DFT results

near-interfacial V_O defect containing 2 added H atoms, a-HfO₂ on a-InGaZnO₄, d_int = 2.4 Å (in a-InGaZnO₄, from interface #1) by HSE (remark: one site in one model; includes a wider rearrangement of the stack; a lower structure may be missing; the passivant doesn't stay bonded at the defect; not checked against measurements) → binding energy of 2 H atoms relative to separate interstitials 5.8 Å into amorphous InGaZnO₄ (positive if bound), Fermi level at the amorphous InGaZnO₄ valence-band edge -0.39 eV, binding energy of 2 H atoms relative to separate interstitials 5.8 Å into amorphous InGaZnO₄ (positive if bound), Fermi level in the middle of the amorphous InGaZnO₄ band gap -0.39 eV, binding energy (positive if bound) relative to 2 separate atoms of interstitial H 5.8 Å into the amorphous InGaZnO₄, Fermi level at the CBM of amorphous InGaZnO₄ -0.39 eV